## amorphous InGaZnO4 of low density (5.24 g/cm³), O atom (neighbours Ga at 1.91 Å (which has 3 O), Zn at 1.93 Å (4 O), Zn at 2.02 Å (3 O), Zn at 2.09 Å (4 O); 2.68 Å from the defect) at an O vacancy holding one H (charge -1; as H on metal; the missing O was bonded to 1 In, 1 Ga and 1 Zn; nearest metals In at 1.5 Å, Ga at 1.7 Å, Zn at 1.9 Å, Zn at 3.4 Å and Zn at 3.4 Å)
LAK on r²SCAN geometries results
remark: such values missed their lab check; a learned potential made the glass; metals trap two of the electrons, and in HSE06 such forms are almost never as stable as charge +1
quadrupole coupling C_Q of ¹⁷O: -2.84 MHz
field-gradient asymmetry η: 0.37